First-principles data

HSEsol gives half-Heusler YNiBi [No. 216] (ε_biax = +1% in the (001) plane) a calculated VBM–CBM gap of 0.24 eV.
HSE predicts that Cs1 H1 I2 [No. 140] (uniaxial strain ε = -0.5% along [100]) has a calculated VBM–CBM gap of 4.78 eV.
v2-sregTM predicts that B2 SrS (at 3 GPa) has a calculated VBM–CBM gap of 1.71 eV. Measurements on SrS (Fm-3m) at ambient pressure find a band gap of 4.1 eV (298 K).
PBEsol+DMFT predicts that the cadmium magnesium titanium selenide CdMgTiSe4 [No. 82] has a calculated VBM–CBM gap of 1.40 eV.